Calculated properties

L12 FePd3 in Pm-3m, no spin; MS1; electronic DOS in a window of about ±0.4 eV centered on the Fermi energy 2.170 states/eV per atom; E − E<sub>FM</sub> (reference started ferromagnetic) 2171 meV per Fe atom